Simulation summary

At the r²SCAN+rVV10 level, the reaction [C6H4N3]* + Hf(NMe2)4 → NMe2* + [C6H4N3]Hf(NMe2)3 (Hf(NMe2)4 = tetrakis(dimethylamido)hafnium) at a full inhibitor layer of benzotriazole (bound by benzotriazole + OH* → C6H4N3* + H2O; 2.1 per nm²) on a-SiO2 slab with 4.1 surface OH per nm² (lateral cell area: 1.45 nm²) (remark: not checked against measurements; one patch of a glass that a learned potential made; the slab has a lower form) shows a reaction energy (from the separated reactants to the adsorbed products) of -1.69 eV and a reaction energy (from the separated reactants to the separated products) of -0.51 eV.
According to rev-vdW-DF2, splitting of chemisorbed Rh(PF3) into a rhodium adatom and adsorbed PF3 on Rh(111) (remark: this method puts whole depositions too far uphill) has a reaction energy (each species adsorbed separately) of -0.08 eV.
At the r²SCAN+rVV10//rev-vdW-DF2 level, *MoI2 → *MoI + *I over Mo(111) (remark: this method puts whole depositions too far uphill) shows a reaction energy (each species adsorbed separately) of -0.02 eV.
According to optB88-vdW//rev-vdW-DF2, the reaction cyclo[CH(SiCl3)CHCHCHCH]* → cyclo[CH(SiCl2)CHCHCHCH]* + Cl* on Co/Si-terminated CoSi(100) (remark: not checked against measurements) has a reaction energy (each species adsorbed separately) of -1.07 eV.
At the rev-vdW-DF2 level, the reaction CH3N(CH2)CHCHN(CH2)CH2* → CH3N(CH)CHCHN(CH2)CH2* + H* on Ni-terminated δ-Ni2Si(100) (axes b < a < c) (remark: not checked against measurements) shows a reaction energy (each species adsorbed separately) of 0.45 eV.
At the optB88-vdW//r²SCAN+rVV10 level, the reaction C2H3O2* + H2O → AcOH + OH* at a full inhibitor layer of acetic acid (bound by AcOH + NH2* → C2H3O2* + NH3; 4.3 per nm²) on a-Si3N4 with an areal density of 4.3 per nm² for NH2 and 4.3 per nm² for NH (lateral cell area: 1.16 nm²) (remark: r2SCAN+rVV10 missed its lab check on layers' densities and losses; its edge-sharing tetrahedra may be unusually reactive; one patch of a glass that a learned potential made; the slab has a lower form) shows a reaction energy (from the separated reactants to the adsorbed products) of -0.90 eV, a reaction energy (from the separated reactants to the separated products) of 0.02 eV and a desorption energy of the gaseous product of 0.93 eV.
According to r²SCAN+rVV10//rev-vdW-DF2, the reaction HF* → F* + H* on Ru(0001) precovered with 9.8 O per nm² (1.02 nm² cell) (remark: not checked against measurements) has a reaction energy (each species adsorbed separately) of 0.21 eV.
At the optB88-vdW//r²SCAN+rVV10 level, the reaction Hf(OtBu)4 → C16H35HfO4* + H* (by C-H scission; Hf(OtBu)4 = tetrakis(tert-butoxo)hafnium) on clean Cu(111) (lateral cell area: 1.48 nm²) (remark: not checked against measurements) shows a reaction energy (from the separated reactants to the adsorbed products, with the surface annealed) of -0.40 eV.